r2SCAN+D3(BJ) run on ordered MgGe₀.₅Si₀.₅N₂ (I-4) finished: lowest Γ-point phonon frequency excluding acoustic modes (imaginary reported as negative) = 277.6 1/cm, mean clamped-ion dielectric constant = 4.404, n_∞ (orientational average) = 2.099, birefringence (n_e − n_o) = 0.073
r2SCAN run on MgCN2 (R-3m), -1% uniaxial strain along [11-20] finished: lowest Γ-point phonon frequency excluding acoustic modes (imaginary reported as negative) = 261.1 1/cm, lattice thermal conductivity (κ_xx + κ_yy + κ_zz)/3 at 300 K = 28.18 W/mK, κ_L (⊥ c, 300 K) = 26.65 W/mK, κ_l,avg (300 K, no isotope scattering) = 29.26 W/mK
rVV10 run on PbAt₂ (P6₃mc), +1.2% strain applied along the [11-20] axis finished: lowest Γ-point phonon frequency excluding acoustic modes (imaginary reported as negative) = 15.14 1/cm
r2SCAN run on Mg₃Cu₂Rh (P4/mmm) finished: lowest Γ-point phonon frequency excluding acoustic modes (imaginary reported as negative) = 106.8 1/cm